Computed values

With DFT (r2SCAN), we obtain for orthorhombic CeY2NpO8 [Pmmm] an electron effective mass of 4.80 m_e. With DFT (r2SCAN), we obtain for monoclinic K3Sr2RuO6 [C2/m] an electron effective mass of 9.80 m_e. Calculations on cubic Ba2HfZrO6 [Fm-3m] with DFT (r2SCAN) yield an electron effective mass of 0.54 m_e. With r²SCAN+rVV10, we obtain for monoclinic BaGeSe2 [C2/c] an electron effective mass of 0.51 m_e. Calculations on orthorhombic MnScInS3 [Pnma] with DFT (r2SCAN) yield an electron effective mass of 1.00 m_e. Calculations on monoclinic RbPCl6 [C2/c] with r²SCAN+rVV10 yield an electron effective mass of 3.40 m_e. Calculations on FrAg2Br3 [Cmcm] with r²SCAN+rVV10 yield an electron effective mass of 0.32 m_e. Calculations on tetragonal La2AgCuO2S2 [P-4m2] with DFT (r2SCAN) yield an electron effective mass of 0.43 m_e. Calculations on Cs2NaCrF6 [R-3m] with r²SCAN+U yield an electron effective mass of 14.00 m_e. With DFT (r2SCAN), we obtain for monoclinic AgBS4O14 [P2_1/c] an electron effective mass of 0.70 m_e. With r²SCAN+rVV10, we obtain for monoclinic C10H14O2 [P2_1] an electron effective mass of 21.00 m_e. Calculations on monoclinic C6H6AgN3O4 [P2_1/c] with r²SCAN+rVV10 yield an electron effective mass of 2.80 m_e. With DFT (r2SCAN), we obtain for Cs2Ca2Be3F12 [P213] an electron effective mass of 0.56 m_e. Calculations on orthorhombic Ba2ZnPuS5 [Cmc2_1] with r²SCAN+rVV10 yield an electron effective mass of 8.20 m_e. Calculations on tetragonal CaBeCl4 [I4_1/amd] with DFT (r2SCAN) yield an electron effective mass of 3.00 m_e. With DFT (r2SCAN), we obtain for orthorhombic AcAmZr2O7 [Imma] an electron effective mass of 19.00 m_e.